Calculated properties

At the r2SCAN with a full core hole level, an O atom (neighbours Ga at 2.03 Å (which has 5 O), In at 2.07 Å (5 O), In at 2.16 Å (5 O)) in amorphous InGaZnO_x (In/Ga/Zn molar ratio 4/2/3) (pristine, quenched model 2, 1 eV broadening, energies calibrated against the measured ZnO peak) (remark: such values missed their lab check; a learned potential made the glass) shows an onset of the O K-edge absorption (where the cross-section reaches 0.25 Mb) of 531.08 eV, a centroid of the O K-edge absorption (over 528 to 548 eV) of 538.39 eV, a peak energy of the O K-edge absorption (1st of 5 peaks) of 533.1 eV, a peak energy of the O K-edge absorption (2nd of 5 peaks) of 534.7 eV, a peak energy of the O K-edge absorption (3rd of 5 peaks) of 537.4 eV and a peak energy of the O K-edge absorption (4th of 5 peaks) of 538.8 eV.
According to HSE06-D3(BJ)//r2SCAN+rVV10, MoO2Cl2 adsorbed on a full inhibitor layer of trimethoxy(propyl)silane (bound by Si(nPr)(OMe)3 + H* → SiC5H13O2* + CH4O; 2.8 per nm²), less one molecule per cell, on amorphous SiO2 with 4.1 OH per nm² (1.45 nm² cell) (remark: not checked against measurements; one patch of a glass that a learned potential made; the slab has a lower form) has a molecular adsorption energy (negative if bound) of -0.88 eV.
At the RPBE//rev-vdW-DF2 level, *AlHI → *AlI + *H on theta-CuAl2(001) (Al-terminated) (remark: this method puts whole depositions too far uphill) shows a reaction energy (each species adsorbed separately) of 0.14 eV.
According to DFT (r2SCAN), an O atom (bonded to 1 In, 1 Ga and 2 Zn; 3.93 Å from the defect) at an O vacancy (charge 0; the missing O was bonded to 1 In and 2 Ga; nearest metals Ga at 1.9 Å, In at 2.2 Å, Ga at 3.0 Å, In at 3.0 Å and Zn at 3.5 Å) in InGaZnO4 in the amorphous phase (remark: not checked against measurements; a learned potential made the glass; includes a lasting rearrangement of the glass; with the core hole its sign may differ) has an initial-state O 1s binding-energy shift (relative to its element's mean in the defect-free film) of 0.55 eV and an initial-state O 1s binding-energy shift (relative to the same atom without the defect) of 0.01 eV.